Simulation summary

formula & symmetry & method & absorption cross section per particle volume (C$_{abs}$/V) for a small sphere immersed in water, 400 to 700 nm [μm²/μm³] & absorption cross section per particle volume (C$_{abs}$/V) for a small sphere immersed in water, 700 to 1350 nm [μm²/μm³] \\
\hline
RhInSn & I4/mmm, tetragonal & r2SCAN & 18 & 7.3 \\
CaMg$_{4}$Sn$_{5}$ & P4/mmm, tetragonal & r2SCAN & 18 & 0.95 \\
LaNi2Ga & Pmma & r2SCAN & 18 & 5.3 \\
NiIr5S8 & F-43m & r2SCAN & 11 & 11 \\
MgGa$_{6}$ & P4/mmm, tetragonal & r2SCAN & 4.1 & 1.7 \\
YNi$_{4}$Pt & Cmmm, orthorhombic & r2SCAN & 15 & 4.1 \\
YCo$_{2}$As$_{2}$ & I4/mmm, tetragonal & r2SCAN & 17 & 5.9 \\
MoCrCo$_{2}$ & P4/mmm, tetragonal & r2SCAN & 7.9 & 3.0 \\